First-principles data

Q: What does PBEsol give for the (11-20) surface of CsMnInCl6 (space group P312) (13.1 Å film)?
A: The surface energy σ is 0.15 J m⁻².

Task: estimate the PBEsol result for tetragonal Cs2CuBrCl6(1 0 0) (space group No. 139) (3.7 Å thin film).
Answer: surface energy σ 0.13 J m⁻²

Q: What does MS0 give for cubic NaLi2Sb(1 1 0) (space group No. 225) (16.7 Å thin film) (remark: doubtful: it includes the strain energy of another functional's geometry)?
A: The surface energy σ is 0.53 J m⁻².

Task: estimate the HSE06 result for the (11-20) surface of SrPtTeO6 (space group P312) (5.2 Å film).
Answer: surface energy σ 1.38 J m⁻²

Task: estimate the LDA result for monoclinic Zr2IrP(0 1 0) (space group No. 11) (5.7 Å thin film) (remark: doubtful: it includes the strain energy of another functional's geometry).
Answer: surface energy σ 2.31 J m⁻²

Task: estimate the GAM result for the (101) surface of Ti4IrCo (space group P4/mmm) (11.5 Å film) (remark: doubtful: it includes the strain energy of another functional's geometry).
Answer: surface energy σ 2.85 J m⁻²

Q: What does PET-OMat-S (machine-learned potential) give for hexagonal CoNi(11-20) (space group No. 187) (7.3 Å thin film)?
A: The surface energy σ is 2.52 J m⁻².

Q: What does LDA give for rhombohedral In5Sn(10-10) (space group No. 155) (4.9 Å thin film) (remark: doubtful: it includes the strain energy of another functional's geometry)?
A: The surface energy σ is 0.55 J m⁻².

Q: What does WC give for rhombohedral Ba2AuP(11-20) (space group No. 166) (4.6 Å thin film) (remark: doubtful: it includes the strain energy of another functional's geometry)?
A: The surface energy σ is 0.48 J m⁻².

Q: What does r2SCAN give for trigonal Ru4Rh(10-11) (space group No. 164) (9.3 Å thin film)?
A: The surface energy σ is 3.22 J m⁻².

Task: estimate the LDA result for C54 TiGe2(0 1 0) (space group No. 70) (4.3 Å thin film).
Answer: surface energy σ 1.77 J m⁻²

Q: What does PBEsol give for monoclinic Li2CaI4(0 1 0) (space group No. 12) (11.4 Å thin film)?
A: The surface energy σ is 0.23 J m⁻².

Q: What does PBEsol give for tetragonal ordered In0.2Al0.8N(1 0 0) (space group No. 82) (10.6 Å thin film)?
A: The surface energy σ is 3.44 J m⁻².

Q: What does HISS give for the (010) surface of Ag2Cu7Al3 (space group Imm2) (11.1 Å film) (remark: doubtful: it includes the strain energy of another functional's geometry)?
A: The surface energy σ is 1.62 J m⁻².

Q: What does PET-OMat-S (machine-learned potential) give for monoclinic CoGeO3(0 0 1) (9.9 Å thin film)?
A: The surface energy σ is 1.05 J m⁻².

Q: What does SevenNet-0 (machine-learned potential) give for orthorhombic Mg2ZnO3(0 1 0) (space group No. 40) (7.9 Å thin film)?
A: The surface energy σ is 0.77 J m⁻².